First-principles data

| Compound | System | Functional | Remark | Mo 3d5/2 core-electron binding energy (CEBE) from E_F on a scale anchored to one measured line [eV] | Mo 3d5/2 binding energy shift relative to the substrate peak [eV] |
|---|---|---|---|---|---|
| clean Mo(110) surface | surface Mo atom (bonded to 10 Mo, and to Cl of the adsorbate; level with the adsorbate-free surface's top heavy atom; one of 6 alike) beside intact adsorbed MoCl5, adsorbed at an areal density of 0.89/nm² | RPBE ΔSCF on r2SCAN+rVV10 geometries | its lab check passed, but had no case like this; may be in another magnetic state; at best metastable, as a reacted form is lower | 227.70 | -0.19 |